DFT results

| compound | space group | system | method | result |
|---|---|---|---|---|
| WMoTe2S2 | P-6m2 | at 600 K | r2SCAN+rVV10 | lattice thermal conductivity κL in the a direction 26 W/m·K; phonon thermal conductivity along b 26 W/m·K; lattice thermal conductivity along the c axis 0.69 W/m·K |
| calcite-type magnesium carbonate | - | evaluated at temperature T = 600 K | r²SCAN | phononic part of the thermal conductivity 8.1 W/m·K; isotopically pure lattice thermal conductivity 8.2 W/m·K; lattice contribution to the thermal conductivity with 100 nm grains 7.1 W/m·K; thermal diffusivity of the lattice 2.2 mm²/s; ρc_v 3.64 MJ/(m³ K); anharmonic phonon line width in % of frequency (heat-capacity-weighted average) 2.5 |